HSE run on CoIr2Ru2 [R3m] finished: density of states within about 0.2 eV of the Fermi level = 0.683 states/eV per atom, spin polarisation near the Fermi level = -2.70 %, largest spin moment on one atom = 2.215 μB
r²SCAN run on YNi2Ge [P63/mmc], (10-10) surface, 3.5 Å film finished: density of states within about 0.2 eV of the Fermi level = 0.913 states/eV per atom
HSE run on NiPt4Co2Fe3 [Pmm2] finished: density of states within about 0.2 eV of the Fermi level = 0.332 states/eV per atom, spin polarisation near the Fermi level = -35.58 %, largest spin moment on one atom = 3.495 μB
GAM run on BiSc5 [Cmmm], (100) facet, 8.9 Å thick film finished: density of states within about 0.2 eV of the Fermi level = 1.906 states/eV per atom
HISS run on InPtY2 [P4/mmm] finished: density of states within about 0.2 eV of the Fermi level = 0.398 states/eV per atom, mean Fermi velocity = 7.029 10⁵ m/s
vdW-DF3-opt1 run on PdBa2Ge [R3m], (11-20) facet, 9.0 Å thick film finished: density of states within about 0.2 eV of the Fermi level = 0.853 states/eV per atom
GGA-PBEsol run on Sr2PtI, (010) film, about 9 Å thick (on the ordered crystal's own axes), with Br for the outermost I finished: density of states within about 0.2 eV of the Fermi level = 0.447 states/eV per atom
optB88-vdW run on GaAl2PAs2 [Immm], (001) surface, 11.3 Å film finished: density of states within about 0.2 eV of the Fermi level = 0.285 states/eV per atom